- bare Ru(0001) versus methylated amorphous SiO2 (a model of SiOCH), with 2.8 Si-CH3 and 1.4 OH per nm², initial uptake of tricarbonyl(2,3-dimethylbutadiene)ruthenium after the inhibitor aniline (100 Pa; a full layer wherever it stays), precursor at 10 Pa: transition-state theory on r2SCAN+rVV10 (no better than guessing on published processes) (remark: this method missed its lab check on sticking probabilities; first steps on ideal surfaces, not a film's selectivity; one patch of a glass that a learned potential made; the slab may have a lower form; this approach missed its lab check on selectivity; uptake on Ru(0001) may be too high; uptake on SiOCH is rough) base-10 logarithm of the uptake rate on Ru(0001) relative to SiOCH at 150 °C 13.3